First-principles data

[r²SCAN] Ti6CuAl5 (space group Cmmm, No. 65): Weiss temperature θ_W = 235 K